First-principles data

| formula | space group | system | theory | remark | distance from the N atom to its nearest neighbour, O (charge +5) [Å] |
|---|---|---|---|---|---|
| tetragonal lead(II) titanate | P4mm, #99 | point defect Nᵢ | DD-RSH-CAM | this charge state isn't settled | 1.21 |